Simulation summary

cubic Ga2OTi6 (Fm-3m, #225) was studied in r2SCAN meta-GGA, where its shear modulus (Hill average) equals 60.38 GPa, its Young's modulus (Hill average) equals 159.2 GPa, its elastic constant C11 equals 183.9 GPa, its elastic constant C12 equals 126.8 GPa, its elastic constant C44 equals 99.16 GPa and its Poisson's ratio (Hill average) equals 0.318. tetragonal MgRh2Ta (P4/mmm, #123) was studied in PET-OMAD-S (machine-learned potential), where its shear modulus (Hill average) equals 62.98 GPa, its Young's modulus (Hill average) equals 163.7 GPa, its elastic constant C11 equals 201.8 GPa, its elastic constant C12 equals 110.8 GPa, its elastic constant C13 equals 107.2 GPa and its elastic constant C33 equals 173.4 GPa. Within PET-OMat-S (machine-learned potential), trigonal GaNaSe2 (P-3m1, #164) is found to have a shear modulus (Hill average) of 17.30 GPa, a Young's modulus (Hill average) of 45.75 GPa, an elastic constant C11 of 82.32 GPa, an elastic constant C12 of 39.68 GPa, an elastic constant C13 of 18.02 GPa and an elastic constant C33 of 74.71 GPa. Within DFT (PBEsol), MgMoN2 (P63/mmc) (at 12 GPa) is found to have a shear modulus (Hill average) of 224.8 GPa, a Young's modulus (Hill average) of 544.7 GPa, an elastic constant C11 of 644.9 GPa, an elastic constant C12 of 203.4 GPa and an elastic constant C13 of 134.4 GPa. rhombohedral Si9Sn (R3m, #160) was studied in DFT (PBEsol), where its shear modulus (Hill average) equals 47.92 GPa, its Young's modulus (Hill average) equals 120.8 GPa, its elastic constant C11 equals 149.2 GPa, its elastic constant C12 equals 55.83 GPa, its elastic constant C13 equals 43.72 GPa and its elastic constant C33 equals 173.0 GPa. Within PET-OMat-S (machine-learned potential), hexagonal AlC2Nb4Ru (P-6m2, #187) is found to have a shear modulus (Hill average) of 95.31 GPa, a Young's modulus (Hill average) of 245.9 GPa, an elastic constant C11 of 337.8 GPa, an elastic constant C12 of 114.5 GPa, an elastic constant C13 of 132.7 GPa and an elastic constant C33 of 320.8 GPa. Within DFT (PBEsol), tetragonal CdP2Pb (I-42d, #122) is found to have a shear modulus (Hill average) of 25.03 GPa, a Young's modulus (Hill average) of 65.50 GPa, an elastic constant C11 of 77.30 GPa, an elastic constant C12 of 46.99 GPa, an elastic constant C13 of 46.40 GPa and an elastic constant C33 of 78.37 GPa. Within DFT (PBEsol), tetragonal CaK2MgP2 (P-4m2, #115) is found to have a shear modulus (Hill average) of 16.92 GPa, a Young's modulus (Hill average) of 42.66 GPa, an elastic constant C11 of 61.52 GPa, an elastic constant C12 of 11.65 GPa and an elastic constant C13 of 18.41 GPa.